Calculated properties

| compound | symmetry | system | functional | remark | formation enthalpy [eV] |
|---|---|---|---|---|---|
| YCu3Al2 | Cmmm | neutral V_Cu (8-fold site), pure-element reservoirs, 36-atom supercell | hybrid DFT (HSE06) | doubtful: it includes the strain energy of another functional's geometry | 1.48 |